Simulation summary

At the DFT (PBEsol) level, antipolar orthorhombic (Pbca) HfO2 with La on 6.25% of the cation sites and compensating vacancies on 1.56% of the O sites, with the dopants filling adjacent cation planes in turn, normal to the polar phase's c axis (stress-free, Hf30La2O63 cell) (remark: not checked against measurements) shows a theoretical band gap (counting any defect levels) of 3.39 eV.
According to rev-vdW-DF2, substitutional Re on the Zr site in freestanding 1T-ZrS2 monolayer (remark: such values missed their lab check) has a transition level above valence band (+2/+1) of -0.17 eV, a transition level below conduction band (+2/+1) of 1.31 eV, a transition level relative to the vacuum level (+2/+1) of -6.77 eV, a transition level above valence band (+1/0) of 0.09 eV, a transition level below conduction band (+1/0) of 1.05 eV and a transition level relative to the vacuum level (+1/0) of -6.50 eV.
At the r2SCAN+rVV10 level, polar orthorhombic (Pca21) Hf0.5Zr0.5O2 with Ca on 3.12% of the cation sites and compensating vacancies on 1.56% of the O sites ((111) film at +2% biaxial strain, one quasi-random Zr16Hf15CaO63 cell, uniform polarization reversal with the polar and spacer layers swapping roles) (remark: another path to the same state is lower) shows a volume per cation site (at the transition state) of 35.86 Å³ and a theoretical band gap (at the transition state) of 4.19 eV.
According to rev-vdW-DF2, a 5-layer stack of WSe2 in AbA BcB CaC BcB AbA stacking (sites lettered from the bottom, anions in capitals) (remark: not checked against measurements) has a valence band maximum relative to the vacuum above of -5.013 eV and a conduction band minimum relative to the vacuum above of -3.959 eV.
According to B2GP-PLYP-D3(BJ)//ωB97X-D3(BJ), gaseous [InI3]2 (name: indium triiodide dimer) (remark: not checked against measurements; probably a little low, as the bonds to iodine come out too short) has a vertical electron affinity of 1.62 eV and an anion vertical detachment energy of 3.60 eV.
According to r2SCAN meta-GGA, interstitial molecular N2 in amorphous gallium zinc oxide (Ga:Zn = 5:1) (at a site beside a void where it rests at charge 0 as an N2 molecule, with N bonded to no metal, and N bonded to no metal, Fermi level at the conduction band minimum, against N2 gas) (remark: a learned potential made the glass; not checked against measurements; without dispersion; one site in one model) has a formation energy (charge 0) of 0.54 eV.
According to r2SCAN+rVV10, the band of the antisymmetric deformation of CH3 bonded to Si (mixed with the antisymmetric deformation of CH3 bonded to N; 4 modes per cell) at the reacting site after the step O-H* + SiMe2(NMe2)2 → O-SiMe2(NMe2)* + HNMe2 on surface-hydroxylated α-Al2O3(0001) with bridge-bonded OH at an areal density of 15.3 nm⁻² (1.4 nm² cell) (remark: such values missed their lab check in r2SCAN+rVV10; the product may have lower forms) has a harmonic wavenumber of the band's lowest mode of 1445 cm-1 and a harmonic wavenumber of the band's highest mode of 1475 cm-1.
At the PBE0-D3(BJ)//ωB97X-D3(BJ) level, the gas-phase silylation Rh(C2H4)2(acac) + SiH4 → Rh(C2H4)2(SiH3) + Hacac (Hacac: acetylacetone (enol), acac: acetylacetonate) (remark: not checked against measurements) shows a reaction enthalpy at 298 K of 52.6 kJ/mol.
At the r2SCAN meta-GGA level, a Cr dopant on an Al site in copper dialuminide (CuAl2) (space group #140) shows a Bader charge of Cr of 0.40 e, a magnetic moment of Cr of 3.47 μB, a relaxation volume of -0.7 Å³, a shortest Cr-Cu distance of 2.66 Å and a shortest Cr-Al distance of 2.68 Å.
At the r2SCAN meta-GGA level, an In atom (bonded to 5 O; to 6 O without the defect; 2.50 Å from the defect) at an O vacancy holding two H (charge +2; as one H on metal and a hydroxyl; the missing O was bonded to 3 In and 1 Zn; nearest metals Zn at 1.7 Å, In at 2.2 Å, In at 2.3 Å, In at 2.5 Å and Zn at 3.0 Å) in amorphous InGaZnO4 (remark: not checked against measurements; a learned potential made the glass; without the cell's charged background, about 0.2 eV higher per unit of positive charge; with the core hole its sign may differ) shows an initial-state In 1s binding-energy shift (relative to its element's mean in the defect-free film) of 0.30 eV and an initial-state In 1s binding-energy shift (relative to the same atom without the defect) of 0.27 eV.
At the harmonic transition-state theory on r2SCAN+rVV10//rev-vdW-DF2 level, the reaction Al(CH3CH(CH2)CH3)2(CH2CHCH2)* → Al(CH3CH(CH2)CH3)2* + CH2CHCH2* on Al/Co-terminated CoAl(110) (remark: the same calculation in rev-vdW-DF2 missed its lab check on barriers; a bond is so stretched that an adsorbate may be little more than its pieces; the program warned about an electronic state; no saddle, as the path falls straight to the products; the slab's lower magnetic state isn't used) shows a log10 of the forward rate constant in s⁻¹ (200 °C) of 12.4, a log10 of the forward rate constant in s⁻¹ (300 °C) of 12.5 and a log10 of the forward rate constant in s⁻¹ (400 °C) of 12.6.
At the r2SCAN meta-GGA level, an In atom (with a share of the trapped electrons; neighbours O at 2.10, 2.10, 2.11 and 2.11 Å; nearest metal Zn at 2.95 Å; 2.48 Å from the defect) at an O vacancy (charge 0; the missing O was bonded to 2 In and 2 Zn; nearest metals In at 1.7 Å, Zn at 2.3 Å, In at 2.5 Å, Zn at 2.6 Å and Zn at 3.1 Å) in amorphous In-Zn-O with In:Zn = 1:3 (remark: not checked against measurements; a learned potential made the glass; it may ionize in a larger cell; includes a lasting rearrangement of the glass; with the core hole its sign may differ) shows an initial-state In 1s binding-energy shift (relative to its element's mean in the defect-free film) of 0.43 eV and an initial-state In 1s binding-energy shift (relative to the same atom without the defect) of 0.57 eV.
At the ωB97M-V//ωB97X-D3(BJ) level, the gas-phase ion-pair formation e⁻ + GeCl(OMe) → GeCl⁺ + OCH3⁻ + e⁻ (remark: not checked against measurements) shows a thermochemical threshold energy at 0 K of 9.72 eV.
At the r2SCAN-D4//ωB97X-D3(BJ) level, the gas-phase dissociative ionization e⁻ + HfCl(OMe) → Hf(OMe)⁺ + Cl + 2 e⁻ (remark: not checked against measurements; the spin-orbit correction may lower a closed shell slightly too much) shows a thermochemical threshold energy at 0 K of 11.37 eV.
According to DFT-LDA, perovskite SrTiO3 with 1 Sc for Ti and 1 Nb for Ti in 8 formula units (lowest arrangement found, stress-free, space group Cm, pseudocubic axes a ≤ b ≤ c) (remark: not checked against measurements; functionals give different space groups) has a lattice constant a of 3.879 Å, a lattice constant b of 3.890 Å, a lattice constant c of 3.890 Å, a volume per formula unit of 58.68 Å³, a mean bond angle at the anions that join octahedra of 167.6 degrees and a largest deviation of a cell angle from 90° of 0.3 degrees.
According to scalar-relativistic ωB97M-V, a two-atom system of uncharged P and S in free space (lowest electronic state found, head-on collision, by centre-of-mass energy) (remark: not checked against measurements) has a distance of closest approach (at 1000 eV) of 0.4232 Å and a distance of closest approach (at 3000 eV) of 0.2573 Å.
At the B2GP-PLYP-D3(BJ)//ωB97X-D3(BJ) level, the gas-phase dissociative electron attachment e⁻ + As(OMe) → As⁻ + OCH3 (remark: not checked against measurements) shows a thermochemical threshold energy at 0 K of 2.02 eV.
According to scalar-relativistic CCSD(T), an isolated pair of neutral Sn and Ba atoms (lowest electronic state found, spin-unrestricted) (remark: unlike r2SCAN's) has a net number of unpaired spins (0.6 Å apart) of 4.
At the PW6B95-D3(BJ)//ωB97X-D3(BJ) level, the gas-phase formation of Y(CH3)Cl2 and Al(CH3)2Cl from YCl3 and Al(CH3)3 via ligand exchange (remark: not checked against measurements) shows a reaction enthalpy at 298 K of 64.5 kJ/mol.
According to harmonic transition-state theory on rev-vdW-DF2, the reaction ring-C6* → chain-C6* on Si-terminated PtSi(011) (axes b < a < c) (chain-C6: a chain of bare carbon atoms, ring-C6: a ring of bare carbon atoms) (remark: this method missed its lab check on barriers; the surface itself rearranges) has a log10 of the forward rate constant in s⁻¹ (200 °C) of 8.9, a log10 of the forward rate constant in s⁻¹ (300 °C) of 9.6, a log10 of the forward rate constant in s⁻¹ (400 °C) of 10.1 and a log10 of the backward rate constant in s⁻¹ (300 °C) of -0.6.
At the r2SCAN meta-GGA level, indium(III) phosphide (InP) (space group #216) (in uniaxial strain normal to (111), lateral lattice held) shows a true tensile stress (at 1.2% tensile strain) of 1.54 GPa, a true tensile stress (at 3% tensile strain) of 3.68 GPa, a true tensile stress (at 6% tensile strain) of 6.86 GPa, a true tensile stress (at 9% tensile strain) of 9.45 GPa, a true tensile stress (at 12% tensile strain) of 11.2 GPa and a true tensile stress (at 15% tensile strain) of 12.0 GPa.
At the optB88-vdW//rev-vdW-DF2 level, Zn(C2H5)2* on F-precovered Mo(110), 10.7 F nm⁻² (1.12 nm² cell) (remark: the same calculation in rev-vdW-DF2 missed its lab check on clean surfaces; the layer rearranges into a higher form than its reference, and a lower one may exist; an adsorbed state may be short-lived; it may split as it lands; the layer has a lower arrangement that the search missed) shows a change in adsorption energy from the clean surface (positive if weaker) of 0.23 eV.
At the r2SCAN+rVV10 level, epitaxial Fe strained to the in-plane lattice of V(100) (remark: this method missed its lab check on wetting; the program warned about an electronic state; the slab's magnetism may be an artefact) shows an energy per atom to add monolayer 2 from the unstrained bulk metal of -0.08 eV, an energy per atom to add monolayer 3 from the unstrained bulk metal of -0.06 eV and an energy per atom to bury the first monolayer under the substrate's top layer of -0.09 eV.
At the optB88-vdW//r2SCAN+rVV10 level, the reaction OctPO3H2 → C8H18O3P* + H* (by O-H scission, opening one of the surface's Si-O bonds; OctPO3H2 = octylphosphonic acid) on amorphous SiO2 film surface with an areal OH density of 4.1/nm² (2.90 nm² cell) (remark: not checked against measurements; one patch of a glass that a learned potential made; the slab has a lower form) shows a reaction energy (from the separated reactants to the adsorbed products) of -2.05 eV.